Calculated properties

Mg2ZnO3 (10-10) (P-3m1), t_film = 5.1 Å / WC / VBM depth below vacuum 5.74 eV
In2GaSbAs2 (11-20) (P3m1), t_film = 4.4 Å / PBE+D3(BJ) / EA 3.71 eV
V2Mn (0001) (P-3m1), t_film = 13.0 Å / PBE (remark: doubtful) / work function Φ 3.72 eV
Ni3PtGeSi3 (Pm) / PBE / average DOS within approximately ±0.4 eV of the Fermi level 0.322 states/eV per atom / mixing enthalpy with respect to Pm Pt4GeSi3 and Pm Ni4GeSi3 -2.952 meV/atom